First-principles data

When LiLuGe2O6 (P312) is calculated with hybrid DFT (HSE06), the theoretical Eg^dir is 6.37 eV. When KTiNbO5 (Pnma) is calculated with r2SCAN+rVV10, the mean atomic volume is 13.8 Å³ per atom.